Calculated properties

At the r2SCAN level, a Ga atom (with a share of the trapped electrons; neighbours O at 1.85, 1.90, 1.98 and 2.34 Å; nearest metal Ga at 2.39 Å; 4.15 Å from the defect) at interstitial H (charge -1; as a hydroxyl; nearest metals Ga at 2.4 Å, Zn at 2.5 Å, Zn at 2.5 Å, Ga at 2.6 Å and Ga at 2.7 Å) in amorphous gallium zinc oxide with an atomic Ga:Zn ratio of 5:1 (remark: not checked against measurements; a learned potential made the glass; metals trap two of the electrons; includes a lasting rearrangement of the glass; without the cell's charged background, about 0.2 eV higher per unit of positive charge; with the core hole its sign may differ) shows an initial-state Ga 1s core-level binding energy shift relative to the Ga average in the defect-free film of -0.06 eV and a ΔEB(Ga 1s, initial state) with respect to the same site in the defect-free cell of -0.19 eV.